{"compound": "gaseous BH3(thf)", "system": "name: trihydrido(tetrahydrofuran)boron", "method": "binary-encounter-Bethe (BEB) theory on Hartree-Fock orbitals with an ωB97M-V threshold", "remark": "not checked against measurements", "Maxwellian-averaged ionization rate coefficient at an electron temperature of 2 eV [m³/s]": 2.3e-16, "Maxwellian-averaged ionization rate coefficient at an electron temperature of 3 eV [m³/s]": 2.1e-15, "Maxwellian-averaged ionization rate coefficient at an electron temperature of 5 eV [m³/s]": 1.5e-14, "Maxwellian-averaged ionization rate coefficient at an electron temperature of 10 eV [m³/s]": 8.7e-14}
{"compound": "gaseous SnBr4", "system": "name: tin tetrabromide", "method": "binary-encounter-Bethe (BEB) theory on Hartree-Fock orbitals with an ωB97M-V threshold", "remark": "not checked against measurements", "Maxwellian-averaged ionization rate coefficient at an electron temperature of 2 eV [m³/s]": 4.5e-16, "Maxwellian-averaged ionization rate coefficient at an electron temperature of 3 eV [m³/s]": 4.2e-15, "Maxwellian-averaged ionization rate coefficient at an electron temperature of 5 eV [m³/s]": 2.8e-14, "Maxwellian-averaged ionization rate coefficient at an electron temperature of 10 eV [m³/s]": 1.4e-13}